ScPd2In7 in I4/mmm, #139, neutral In-site vacancy (V(In)) (4-fold site), 30 atoms per supercell, pure elements as reference | r²SCAN | ΔE_f: 1.19 eV
MgPt2In, (100)-cut slab, approximately 8 Å in thickness, {110}-oriented in the parent tetragonal frame, tin in place of the outermost indium | optB86b-vdW | calculated E_g: 0.00 eV
Ta3TiVC5 in R3m, #160, Zr incorporated on the Ta sublattice (Zr(Ta)) (site 3 of 3), 1 out of 12 | PET-OMAD-S (machine-learned potential) | substitutional energy: -0.49 eV
Li2InAlSe4 in I-42m, #121, neutral In-site vacancy (V(In)), 40 atoms/cell | DD-RSH-CAM | calculated energy gap between occupied and unoccupied states: 1.660 eV | net spin magnetization integrated over the cell: 1 Bohr magnetons | highest spin magnetic moment among all atomic sites: 0.283 Bohr magnetons
Pd8InGa2 in Immm, (001) surface, 12.1 Å film | PBEsol+DMFT | maximum long-time d-shell magnetic moment in the paramagnetic phase: 0.015 Bohr magnetons | largest equal-time local magnetic moment of any d shell: 0.692 Bohr magnetons
BaScAuTe3 in Cmcm, #63 | BEEF-vdW (remark: doubtful: the gap is so narrow that the bands may be inverted) | m_e*: 0.79 m_0
Ca2In3 in Fdd2, (100) surface, 5.4 Å film | MS-PBEl (remark: doubtful: it includes the strain energy of another functional's geometry) | specific surface energy: 0.67 J/m2
TiRuO3 in R-3, #148, neutral B interstitial (B(i)), 40 atoms/cell | HSE | calculated max. energy gap near E_F: 1.247 eV | calculated energy gap between occupied and unoccupied states: 1.247 eV | net spin magnetization integrated over the cell: 1 Bohr magnetons | highest spin magnetic moment among all atomic sites: 0.613 Bohr magnetons
Ni2AgTe3 in P-3m1, #164, S incorporated on the Te sublattice (S(Te)), 1 out of 18 | r2SCAN+rVV10 | average DOS within approximately ±0.4 eV of the Fermi level: 0.307 states/eV per atom
PtPdZn4, (100)-cut slab, ca. 8 Å thick, in the ordered crystal's own setting, outermost Zn sites occupied by Ag | HSE | work function φ: 4.17 eV
Cs2TlMnCl6(110) in Fm-3m, #225, 14.9 Å thick film | r²SCAN | work function φ: 5.62 eV
CaTi2O4 in Cmcm, #63, Re incorporated on the Ti sublattice (Re(Ti)), 1 out of 12 | optB88-vdW | average DOS within approximately ±0.4 eV of the Fermi level: 0.419 states/eV per atom
Fe2Co3Ni2(100) in C2/m, #12, 3.8 Å thick film | HSE | total magnetic moment per atom: 2.02 μ_B/atom
Ti4N in Pm-3m, #221, F incorporated on the N sublattice (F(N)), F doping level: 12.5% | optPBE-vdW | average DOS within approximately ±0.4 eV of the Fermi level: 1.016 states/eV per atom
KScO2 in P63/mmc, (11-20) surface, 4.8 Å film | HSE | electron affinity χ: 0.95 eV
Cr5Ge3C in P63/mcm, Co substituting for Cr (8-fold site), 1 in 20 | r²SCAN (remark: doubtful) | substitutional energy: -1.01 eV
In4Al3P2As5 in Cm, #8, Ge incorporated on the P sublattice (Ge(P)) (next to 4 In), 1 out of 6 | HSE | calculated max. energy gap near E_F: 0.971 eV | calculated energy gap between occupied and unoccupied states: 0.000 eV
LaYCu2Si2 in P-3m1, (11-20) surface, 8.3 Å film | HSE (remark: doubtful: it includes the strain energy of another functional's geometry) | specific surface energy: 1.45 J/m2
RhPt2Zn3(101) in P4/mmm, #123, 11.4 Å thick film | vdW-DF3-opt2 (remark: doubtful: it includes the strain energy of another functional's geometry) | specific surface energy: 2.02 J/m2
Cd2GeSe4 in I-42m, (101) surface, 15.7 Å film | HSE | specific surface energy: 0.22 J/m2
MgZn6Ga2 in Immm, #71, neutral native Ga interstitial (Ga(i)), 27 atoms/cell | r2SCAN+D3(BJ)-ATM+SOC | average DOS within approximately ±0.4 eV of the Fermi level: 0.277 states/eV per atom
Nb2RhAu2(110) in Immm, #71, 9.3 Å thick film | HISS+SOC | calculated E_g: 0.00 eV
CoPTe in Pca21, #29 | r²SCAN | volume: 16.6 A^3/atom
Ca4BiTe2I in I4/mmm, #139, Ge incorporated on the Bi sublattice (Ge(Bi)), 1 out of 4 | r²SCAN (remark: doubtful) | substitutional energy: 1.82 eV
Ta4CuGa in I422, neutral Cu vacancy, 24-atom cell | r2SCAN+SOC | average DOS within approximately ±0.4 eV of the Fermi level: 0.749 states/eV per atom
Al2S3(100) in C2/m, #12, 7.4 Å thick film | HSE | ionization potential (IP): 6.89 eV
Mg2AgPd3Al4 in P1, #1 | MACE-MPA-0 (machine-learned potential) | Debye characteristic temperature from elastic data: 286.7 K
Ti4Co(100) in I4/m, #87, 3.5 Å thick film | HISS (remark: doubtful: it includes the strain energy of another functional's geometry) | specific surface energy: 2.35 J/m2
Mg2RuPt9 in P4/mmm, #123, neutral Mg-site vacancy (V(Mg)), 24 atoms/cell | HSE | average DOS within approximately ±0.4 eV of the Fermi level: 0.640 states/eV per atom
MgCu2SiS4 in Pmn21, Hf substituting for Mg, 1 in 4 | HSE | cell length a: 7.617 Å | length of lattice vector b: 6.492 Å | c-axis length: 6.173 Å | average bond length at the dopant site (4 nearest neighbors): 2.471 Å | change in cell volume per atom: 0.553 %
MgLaNO in Pmc21 | HISS | calculated max. energy gap near E_F: 2.520 eV | calculated energy gap between occupied and unoccupied states: 2.520 eV
Sc4Ge2Sb in I-42d, #122, Bi incorporated on the Sb sublattice (Bi(Sb)), 1 out of 4 | r²SCAN | average DOS within approximately ±0.4 eV of the Fermi level: 0.735 states/eV per atom